DFT results

According to PET-OMAD-S (machine-learned potential), AuHfZr$_4$ (space group P4/mmm) (remark: without LO-TO splitting) has a maximum zone-center phonon frequency (no LO-TO splitting) of 181 cm-1.